According to PBE, the (100) surface of TiMoSi2 (space group Pmn21) (7.9 Å film) has a density of states within about 0.2 eV of the Fermi level of 0.732 states/eV per atom.
At the PBE level, Co4Fe6NiPd (space group #139) shows a volume of 11.9 Å³/atom.
According to PBE, a neutral gallium vacancy in a sheet of ordered In0.5Ga0.5S (relative to the pure elements, supercell of 36 atoms) has a defect formation energy of 2.65 eV.
At the PBE+D3(BJ) level, a neutral N vacancy in ZrNCl (space group R-3m) (24-atom cell) (remark: doubtful) shows a net spin moment of the cell of 0.077 μB and a largest spin moment on one atom of 0.009 μB.
At the PBE level, a neutral titanium vacancy (site 2 of 2) in ordered TiSi0.5Ge0.5 (space group #47) (calculated in a cell of 32 atoms) shows a density of states within about 0.4 eV of the Fermi level of 0.652 states/eV per atom.
At the LAK level, a (110)-cut slab of table salt (thickness ≈ 8 Å, Li substituted for the outermost Na) shows an ionization energy of 7.32 eV.
At the PBE level, C3Ta2Zr (space group #164) shows a density of states within about 0.2 eV of the Fermi level of 0.287 states/eV per atom.
At the LDA level, ordered Al0.25Ga0.75P0.5As0.5 (space group #6) shows an energy of formation of -0.38 eV/atom.
At the PBE level, BaO6SnSrZr (space group #82) (remark: doubtful: the cell and its end members may not have kept one structure) shows an energy of mixing from Sr2ZrSnO6 and Ba2ZrSnO6 in the I4/m structure of 7.807 meV/atom.
At the PBE level, Cs2Pt3S2Se2(110) (space group #42) (film thickness 5.6 Å) shows a computed band gap of 0.26 eV.
At the PBE+D3(BJ) level, a two-dimensional crystal of MoSTe (space group #156) (N = 4 layers) shows a cleavage energy of 0.72 J/m2.
At the LDA level, a neutral nitrogen vacancy (next to 3 Si) in ordered Ge0.5Si2.5N4 (space group #82) (calculated in a cell of 28 atoms) (remark: doubtful) shows a net spin moment of the cell of 0.481 μB and a largest spin moment on one atom of 0.182 μB.
According to MACE-MPA-0 (machine-learned potential), Ca2PbO4 (space group Pbam) has an energy of formation of -2.30 eV/atom.
According to PBEsol, a neutral niobium vacancy (next to 3 C and 3 N) in CN4Nb3Ta2 (space group #8) (relative to the pure elements, supercell of 30 atoms) has a defect formation energy of 4.42 eV.
At the r²SCAN level, GaIn2N6Sc3 (space group #12) (remark: doubtful: it includes the strain energy of another functional's geometry) shows an energy of formation of -1.05 eV/atom.
According to MACE-MPA-0 (machine-learned potential), the (100) surface of CrTaO4 (space group Pmn21) (6.1 Å film) has a surface energy of 1.16 J/m2.
According to PET-OMat-S (machine-learned potential), neutral sulfur on the antimony site in KS2Sb (space group #15) (relative to the pure elements, supercell of 32 atoms) has a defect formation energy of 1.76 eV.
According to TPSS, neutral niobium on the yttrium site (site 2 of 2) in ordered YTa0.5Nb0.5O4 (space group #3) (relative to the pure elements, supercell of 24 atoms) (remark: doubtful: it includes the strain energy of another functional's geometry) has a defect formation energy of 5.56 eV.
According to PBEsol, nickel monoaluminide(10-10) (space group #166) (film thickness 6.2 Å) has a density of states within about 0.2 eV of the Fermi level of 0.620 states/eV per atom.
According to r²SCAN, BaH3NSe6Sr (space group #190) (remark: doubtful: the gap is so narrow that the bands may be inverted) has a hole mass (harmonic mean over directions) of 0.978 m_e.
As measured, Cu (Fm-3m) has a mean surface energy of 1.67 J/m². According to EAM (force field), copper(111) (film thickness 12.4 Å) has a surface energy of 1.24 J/m2.
Experimentally, the (110) surface of InSb (F-43m) has an ionisation energy of 4.77 eV (single crystal, (110) face, photoelectric threshold). At the LAK level, indium(III) antimonide(110) (film thickness 11.5 Å) shows an ionization energy of 4.70 eV.
At the r²SCAN level, tungsten on the tantalum site (next to 4 Nb and 4 Ta) in ordered Ta0.75Nb0.25 (space group #225) (1-in-24 replacement) shows a density of states within about 0.4 eV of the Fermi level of 1.214 states/eV per atom.
At the PBE level, a neutral nitrogen vacancy (site 1 of 3) in GaIn2N9Sc6 (space group #162) (relative to the pure elements, supercell of 36 atoms) shows a defect formation energy of 2.04 eV.